Calculated properties

bare GaAs(110) slab, etch step *AsH + HBr(g) → Br (on 1 Ga) + *AsH-H (HBr splitting its H-Br bond; once the site has reacted with 1 HBr), in-plane cell area of 1.35 nm² by r2SCAN+rVV10 (remark: its k-points omit Γ, so the gap may be too wide) -> highest occupied level of the slab (before the step, relative to vacuum) -5.76 eV, lowest unoccupied level of the slab (before the step, relative to vacuum) -4.07 eV, highest occupied level of the slab (after the step, with any gaseous product gone, relative to vacuum) -5.92 eV, lowest unoccupied level of the slab (after the step, with any gaseous product gone, relative to vacuum) -4.24 eV
gas-phase abstraction reaction of TaCl5 with GeH3 to give TaCl4 and GeH3Cl by transition-state theory with Eckart tunneling on ωB97M-V//ωB97X-D3(BJ) (remark: not checked against measurements; overstated, as the saddle lies below the reactants; strong spin-orbit coupling is left out) -> log10 of the reaction probability per collision (100 °C, high-pressure limit) -1.5, log10 of the reaction probability per collision (200 °C, high-pressure limit) -2.1, log10 of the reaction probability per collision (300 °C, high-pressure limit) -2.5, log10 of the reaction probability per collision (400 °C, high-pressure limit) -2.7
diamond cubic Si (Fd-3m), Ga on Si's site next to Se on Si's site, charge 0, spin 1/2, about C3v symmetry, nucleus: Se with 3 Si at 2.49 Å and 1 Ga at 2.63 Å, part of the defect, 2.49 Å from the atom with the most spin by DD-PBE0 on HSE06 geometries (remark: probably depends on the cell's size) -> net spin on the atom (in its Voronoi cell) 0.038 electrons
magnesium monoxide (MgO) (Fm-3m), boron at the magnesium position neighboring lithium at the magnesium position, charge -1, spin 1/2, about Cs symmetry, nucleus: O with 6 Mg at 2.04 to 2.12 Å, 4.16 Å from the atom with the most spin, mean of 2 alike by r2SCAN on HSE06 geometries (remark: in a test radical the isotropic part was over 25% off the all-electron value) -> isotropic ¹⁷O hyperfine coupling a -7.30 MHz, axial ¹⁷O hyperfine coupling b (A∥ = a + 2b) -0.36 MHz